DFT results

crystal	symmetry	case	method	remark	theoretical VBM–CBM gap [eV]
Sn2TiS2Se4	P-3m1, #164	-	rev-vdW-DF2	doubtful: the gap is so narrow that the bands may be crossed or inverted	0.12
Pd2InSn	Pmmm	-	PBEsol	-	0.00
AlSbSe	P2_1/m, #11	in the unit cell of AlAsSe	RS-DDH	-	1.15
La2FeAlO6	C2/m, #12	+1% equibiaxial strain in (001)	r2SCAN	doubtful: two programs disagree under PBEsol	1.54
Bi8Te3	R-3m, #166	2 GPa	HSE06	-	0.00
ordered Ta0.8Nb0.2Se2	Cm, #8	-	HSE03	-	0.00
La2Te2S	R-3m, #166	+3% equibiaxial strain in (0001)	PBE0-1/3	-	2.99
Pb7STe6	R-3m, #166	8 GPa	r2SCAN	-	0.61
V4N	Pm-3m	-	PBEsol	-	0.00
Ti3Ru2Cu	P4/mmm, #123	-	SG4	-	0.00
CuScF4	P-43m, #215	4 GPa	rSCAN	-	1.45
YPd2Tl3	P6/mmm	-	HSE06	-	0.00
ordered Sn0.5Ge0.5Si2C2	Cm, #8	-2.4% equibiaxial strain in (010)	r2SCAN	-	0.00
C12H20CoN2O12	C2/m, #12	1.5 GPa	HLE16	-	0.97
Sr3Bi2	P-3m1, #164	-	MS1	-	0.42
PbCd2ZnSe4	Pm	Pm order with 46% unlike pairs	B1WC	-	1.15